Simulation summary

| compound | theory | interfacial energy σ [J/m2] |
|---|---|---|
| gold on 4H-SiC (000-1) | r2SCAN meta-GGA | 1.36 |